Simulation summary

SrCuHfO₄ (I4mm, tetragonal) by GGA-PBEsol -> length of lattice vector a 3.756 Å, c 12.05 Å, D_calc 7.691 g/cm3, average nearest-neighbor distance 2.046 Å, minimum first-shell distance around O 1.878 Å, d_max from O to its first coordination shell 2.089 Å